First-principles data

With r2SCAN + SOC, we obtain for Sr2GaGeN [P21/m] (remark: The undoped crystal's own electrons and holes change the coefficient by 10 μV/K or more up to 10¹⁸ per cm³ at 300 K, up to 10¹⁹ at 600 K and up to 10²⁰ at 900 K, and the second set's often at heavier doping and lower temperature too. Those values hang on the gap, and on giving electrons and holes the same relaxation time. r2SCAN usually makes a gap too narrow. HSE06 gives these bands a gap of 0.50 eV) an intrinsic conductivity normalised by the relaxation time τ at 300 K of 0.059 ×10¹⁸ per Ω m s, an intrinsic conductivity normalised by the relaxation time τ at 600 K of 1.2 ×10¹⁸ per Ω m s and an intrinsic conductivity normalised by the relaxation time τ at 900 K of 4.1 ×10¹⁸ per Ω m s.
With r2SCAN, we obtain for Sr<sub>5</sub>Cr<sub>2</sub>N<sub>6</sub> [C2/c] (evaluated at temperature T = 600 K) a median mean free path of heat carriers of 1.8 nm, a median v<sub>g</sub> of heat-carrying phonons of 1.7 km/s and a median relaxation time of heat-carrying phonons of 1.3 ps.